Simulation summary

- TaNbCo₆ [No. 123], copper atom occupying a cobalt lattice site (next to 8 Co and 4 Ta), with 16.7% copper: PBEsol (remark: doubtful) spin polarisation near the Fermi level -16.04 %
- γ′-Ni₃Ga, (111) facet, thickness t = 8.1 Å: PBEsol spin polarisation near the Fermi level -38.44 %
- LiFe₆Ge₄ [No. 166], (0001) facet, thickness t = 12.8 Å: PBEsol (remark: doubtful) spin polarisation near the Fermi level -38.32 %
- Sr₂Cu₃O₄Br₂ [No. 139], nitrogen atom occupying an oxygen lattice site, with 12.5% nitrogen: PBEsol spin polarisation near the Fermi level -6.71 %
- CoCu [P-6m2], (11-20) surface, 8.6 Å film: RPBE (remark: doubtful) spin polarisation near the Fermi level -64.54 %
- GaAl₆ [No. 166], iron atom occupying an aluminum lattice site (site 2 of 3), substitution level 1/24: PBEsol spin polarisation near the Fermi level -7.47 %, net spin moment of the cell 1.225 μB, largest spin moment on one atom 1.372 μB
- TaNbCo₄ [No. 216]: SCAN (remark: doubtful: the average over energy may be far from the value at the Fermi level itself, and can even change the other way) spin polarisation near the Fermi level 14.84 %
- double perovskite Ba₂MnMoO₆ [No. 225]: LAK (remark: doubtful: the average over energy may be far from the value at the Fermi level itself, and can even change the other way) spin polarisation near the Fermi level 31.40 %
- Pb₂RuFeO₆ [No. 225]: PBE (remark: not the ground state) spin polarisation near the Fermi level 26.19 %, largest spin moment on one atom 3.825 μB
- Fe₂Ni₂B₃ [No. 15]: TPSS spin polarisation near the Fermi level -34.20 %, largest spin moment on one atom 1.452 μB
- C15 TiCo2 [Fd-3m], Mn substituting for Ti, 1 in 8: PBEsol spin polarisation near the Fermi level -11.93 %, net spin moment of the cell 6.013 μB, largest spin moment on one atom 3.056 μB
- FeCo [No. 65], (010) facet, thickness t = 4.0 Å: PBE spin polarisation near the Fermi level -66.66 %, largest spin moment on one atom 2.863 μB
- CoAgAl₂ [No. 123], (110) facet, thickness t = 8.1 Å: r2SCAN (remark: doubtful) spin polarisation near the Fermi level 19.03 %
- CoPtAgAl [No. 216], (110) facet, thickness t = 8.6 Å: PBEsol spin polarisation near the Fermi level -60.87 %
- Ta₂NbCo₃Ge₂Si [No. 38]: PBE spin polarisation near the Fermi level -4.36 %, largest spin moment on one atom 0.409 μB
- HfCo2 [Fd-3m], neutral Hf vacancy, 24-atom cell: PBEsol (remark: doubtful) spin polarisation near the Fermi level -25.04 %, net spin moment of the cell 8.972 μB, largest spin moment on one atom 0.904 μB
- CeZnSbO [P4/nmm]: PBEsol spin polarisation near the Fermi level 96.36 %, largest spin moment on one atom 0.864 μB
- rocksalt nickel monoxide, (110) facet, thickness t = 4.4 Å: PBEsol (remark: not the ground state; doubtful) spin polarisation near the Fermi level -0.68 %, largest spin moment on one atom 0.191 μB
- delafossite PtCoO₂, copper atom occupying a cobalt lattice site, with 14.3% copper: PBEsol spin polarisation near the Fermi level -14.92 %
- NiAg [Pm-3m], (110) surface, 12.7 Å film: PBEsol (remark: doubtful) spin polarisation near the Fermi level -69.77 %
- beta-MnO2 [P42/mnm], (001) surface, 4.3 Å film: PBE (remark: not the ground state; doubtful) spin polarisation near the Fermi level 98.19 %
- Li₃GdAg₄ [No. 229]: PBEsol spin polarisation near the Fermi level -38.83 %, largest spin moment on one atom 6.841 μB
- VSnSeS₃, freestanding sheet: PBE spin polarisation near the Fermi level 46.11 %, largest spin moment on one atom 0.761 μB
- FeCoPtNi [No. 99]: LDA spin polarisation near the Fermi level -63.94 %, shear modulus (Hill average) 118.3 GPa, Young's modulus (Hill average) 307.4 GPa, elastic constant C11 469.3 GPa, elastic constant C12 126.3 GPa, elastic constant C13 197.8 GPa